HSE predicts that a titanium–vacancy defect pair (Ti_Si–V_Si) in 4H-silicon carbide (4H polytype, charge -2, spin 1, on the hexagonal site of Si and the quasi-cubic site of Si, about Cs symmetry, nucleus: C with 3 Si at 1.84 Å, 3.33 Å from the atom with the most spin) has a carbon-13 contact hyperfine coupling of 59.0 MHz, a dipolar part of the ¹³C hyperfine interaction, (A∥ − A_iso)/2 of 23.3 MHz, a Voronoi spin population of the atom of 0.529 electrons, a PAW-sphere s spin population of the atom of 0.025 electrons and a p-orbital spin population in the atom's PAW sphere of 0.268 electrons.